Within HISS+SOC, the Ga2SnTe(110) surface in I-42d (10.9-Å-thick slab) (remark: doubtful: it includes the strain energy of another functional's geometry) is found to have a surface formation energy of 0.54 J m⁻².